Calculated properties

When GeAs2S2Te2 [Cm] (at 4 GPa) is calculated with GGA-PBEsol, the volume is 22.8 Å³/atom.
When KTaS3 [R3m] (external pressure of 2 GPa) is calculated with MS2, the volume is 22.6 Å³/atom.
We ran PBE+SOC on Sn3PbSe2Te2 [I4/mmm] (biaxial ε∥ = +3%, (001) plane) and found that its volume is 32.6 Å³/atom.
When CuFe5Se6 [P-3m1] (-2% uniaxial strain along [11-20]) is calculated with GGA-PBEsol, the volume is 14.8 Å³/atom.